AlAu2LaZn in F222 | hybrid DFT (HSE06) | volume: 21 Å³/atom